Relaxed structures from a DFT study of these cases:
- interstitial S in TiAl3 (I4/mmm)
- a neutral Al vacancy in TiAl3 (I4/mmm); the lowest of the inequivalent Al sites
- S trapped at a vacancy of Al in TiAl3 (I4/mmm); the lowest of the inequivalent Al sites
- a neutral Ti vacancy in TiAl3 (I4/mmm)
- S trapped at a vacancy of Ti in TiAl3 (I4/mmm)
- S migration by the interstitial mechanism in TiAl3 (I4/mmm)

They can include metastable forms, forms that only their symmetry keeps from distorting, and reference structures, such as a clean host or a free molecule. Many lattices were held, and may come from another functional. Learned potentials proposed many of the starting structures, and made any amorphous part.

A supercell (81 Al, 1 S and 26 Ti atoms), relaxed in r2SCAN:
108
Lattice="-11.4657 0 0 0 11.4657 0 5.7329 -5.7329 -12.8346" pbc="T T T"
Al -1.906 -3.807 -10.704
Al -3.829 -1.913 -10.7
Al 0.001 -1.907 -10.683
Al -5.749 -0.009 -10.696
Al -1.911 -0.011 -10.705
Al 1.906 -0.003 -10.683
Al -3.818 1.891 -10.713
Al 0.01 1.91 -10.705
Al 3.806 1.905 -10.704
Al -5.729 3.771 -10.683
Al -1.892 3.817 -10.713
Al 1.912 3.828 -10.7
Al -3.772 5.728 -10.683
Al 0.007 5.747 -10.696
Al -5.732 -3.796 -10.619
Al 1.89 -3.805 -10.591
Al 3.804 -1.892 -10.591
Al 3.794 5.731 -10.619
Ti -3.828 -3.829 -8.571
Ti -3.823 -0.003 -8.564
Ti -0.001 0 -8.553
Al -5.733 1.902 -8.556
Al -1.911 1.91 -8.571
Ti -3.827 3.826 -8.586
Ti 0.002 3.822 -8.564
Ti 3.827 3.826 -8.571
Al -1.903 5.732 -8.556
Ti -7.639 7.638 -8.556
Al -5.731 -1.9 -8.518
Al -1.916 -1.91 -8.548
Al 1.902 -1.904 -8.505
Ti -7.651 0.007 -8.538
Al 1.909 1.915 -8.548
Al -5.729 5.728 -8.543
Al 1.899 5.73 -8.518
Ti -0.008 7.65 -8.538
Al -7.643 -1.907 -6.397
Al -3.824 -1.91 -6.417
Al -0.005 -1.91 -6.409
Al -5.735 0.001 -6.417
Al -1.911 -0.001 -6.427
Al 1.909 0.003 -6.409
Al -7.644 1.91 -6.417
Al -3.827 1.909 -6.436
Al -0.001 1.91 -6.427
Al -5.738 3.823 -6.425
Al -1.91 3.825 -6.436
Al 1.909 3.823 -6.417
Al -7.644 5.732 -6.407
Al -3.824 5.736 -6.425
Al -0.002 5.733 -6.417
Al -5.733 7.643 -6.407
Al -1.912 7.643 -6.417
Al 1.906 7.642 -6.397
Al -7.636 -0.001 -4.277
Al -3.834 -0.003 -4.315
Al 0.004 -0.005 -4.29
Ti -5.741 1.917 -4.296
Ti -1.907 1.905 -4.277
Ti 1.905 1.905 -4.263
Al -7.649 3.823 -4.285
Al -3.831 3.829 -4.329
Al 0.001 3.833 -4.316
Ti -9.556 5.729 -4.27
Ti -5.734 5.732 -4.28
Ti -1.918 5.739 -4.296
Al -7.644 7.643 -4.263
Al -3.824 7.648 -4.285
Al 0 7.635 -4.277
Ti -5.73 9.555 -4.27
Ti -1.906 9.56 -4.263
Ti -9.56 9.559 -4.247
Al -9.505 -0.004 -2.15
Al -1.939 -0.002 -2.215
Al -3.843 1.927 -2.243
Al 0 1.937 -2.215
Al -5.731 3.826 -2.151
Al -1.929 3.842 -2.243
Al -3.828 5.73 -2.151
Al 0.003 9.504 -2.15
Al -5.726 0.015 -2.138
Al -7.639 1.926 -2.13
Al -9.562 3.819 -2.134
Al -7.644 5.722 -2.129
Al -0.016 5.724 -2.138
Al -9.551 7.624 -2.121
Al -5.723 7.642 -2.129
Al -1.927 7.637 -2.13
Al -7.625 9.55 -2.121
Al -3.821 9.56 -2.134
Ti -7.638 0.01 0.001
Al -0.022 0.02 0.001
Ti -3.684 0.18 0
Al -9.56 1.922 0.001
Al -5.744 1.923 0.001
S -2.062 2.062 0
Ti -3.743 3.741 0
Ti -0.181 3.683 0
Ti -7.641 3.824 0.001
Al -9.591 5.695 0.001
Al -5.715 5.714 0.001
Al -1.924 5.743 0
Ti -7.632 7.63 0.001
Ti -3.825 7.64 0.001
Ti -0.011 7.637 0
Al -9.542 9.54 0
Al -5.696 9.589 0.001
Al -1.923 9.559 0.001
